When Ru₂VTi (space group P4/mmm) is calculated with r2SCAN, the 450 nm reflectance is 64 %, the 550 nm reflectance is 61 %, the 633 nm reflectance is 59 % and the 650 nm reflectance is 59 %.
When CoMnP (space group Pnma) is calculated with r2SCAN, the 450 nm reflectance is 54 %, the 550 nm reflectance is 53 %, the 633 nm reflectance is 51 % and the 650 nm reflectance is 51 %.